1. YFeO3 orthoferrite, (001)-oriented surface, t_film = 7.7 Å: PET-OMat-S (machine-learned potential) surface energy 1.2 J/m2